Calculated properties

Task: estimate the PBE0-D3(BJ)/SMD//B3LYP-D4 result for the aqueous-phase Si-O bond-breaking reaction between the HF2⁻ anion and Si(OH)F2-OH (associative pathway, 3 additional explicit waters, etchant concentration 1 mol/L) (remark: this method missed its lab check; the change with temperature is unreliable).
Answer: log10 of the Eyring rate per bond in s⁻¹ (80 °C, 1 mol/L of etchant) 7.8

Task: estimate the LAK on r2SCAN geometries result for an O atom (bonded to 3 In and 1 Ga; 3.56 Å from the defect) at an O vacancy with one H 2.4 Å away (charge -1; as H on metal; the missing O was bonded to 1 In and 2 Ga; the metals nearest to the vacant site are Ga at 1.3 Å, In at 1.9 Å, Ga at 2.2 Å, Ga at 3.6 Å and In at 3.6 Å) in amorphous In-Ga mixed oxide with a molar In-to-Ga ratio of 1:1 (remark: such values missed their lab check; a learned potential made the glass; metals trap two of the electrons, and in HSE06 such forms are almost never as stable as charge +1).
Answer: quadrupole coupling C_Q of ¹⁷O 1.93 MHz

Q: What does RPBE on r2SCAN geometries give for a primary As recoil in aluminium arsenide (AlAs) (space group F-43m, No. 216) (PKA coordinated by 4 Al, 144-atom supercell, 0 K, recoil direction [-0.2 -1 -0.57], 29° from the direction to a bonded neighbor, impact parameter 1.2 Å with the Al atom 2.1 Å ahead, single trajectory, PKA energy 29.7 eV) (remark: not checked against measurements)?
A: The potential energy over the perfect crystal's (at the trajectory's highest frame) is 21.62 eV.

Task: estimate the r2SCAN+rVV10 on rescaled PBEsol geometries result for a large monolayer-high island on the (111) surface of cobalt disilicide (CoSi2) (fluorite-type, no reconstruction, T = 0 K Wulff shape from three step types: A (close-packed, square microfacet), B (close-packed, triangular microfacet), open along [11-2]) (remark: this method missed its lab check).
Answer: ratio of the island's greatest width to its least 1.05, share of the island's perimeter (taken by the A step) 11 %, share of the island's perimeter (taken by the B step) 49 % and share of the island's perimeter (taken by the open step along [11-2]) 41 %

Q: What does HISS + one-dimensional multiphonon theory with HSE06 coupling give for C on Ge's site next to N on Ge's site in diamond-cubic Ge (space group Fd-3m) (net spin 0 μB at charge -1 and 1 μB at charge -2, in a metastable form at charge -1) (remark: it has rearranged away from the named sites; one charge is never the lowest (negative U); other routes probably dominate; such values missed their lab check badly, and real capture can be far faster)?
A: The direct multiphonon capture cross-section at 300 K (electron capture at charge -1) is 2.3e-19 cm².

Q: What does ωB97M-V/SMD//B3LYP-D4 give for the aqueous cleavage of the Si-O bond of Si(OH)3-OSi(OH)3 (a cluster model of SiO2) by H3PO4 (2 further explicit waters, etchant at 1 mol/L, an alternative to the lowest path found, associative path) (remark: this method missed its lab check)?
A: The Gibbs energy barrier at 25 °C (largest rise from the reactants or any minimum reached first) is 70.5 kJ/mol.

Q: What does r2SCAN give for the (Vac_C–H_i) defect complex in 3C-carborundum (space group F-43m, No. 216) (3C polytype, charge 0, C2v symmetry, local vibrational mode: the 2nd highest of 2, a bend or wag of H across its bonds to Si and Si)?
A: The share of the mode's kinetic energy (on the defect's H) is 0.89 and the angle of the motion from a ⟨100⟩ direction (for the defect's H) is 3 degrees.

Q: What does rev-vdW-DF2 give for the reaction Al(C2H5)2(EtCp)* → Al(C2H5)2* + (EtCp)* on Al/Ru-terminated RuAl(110) (remark: this method missed its lab check)?
A: The energy of the transition state relative to the gas-phase reactant is -3.14 eV.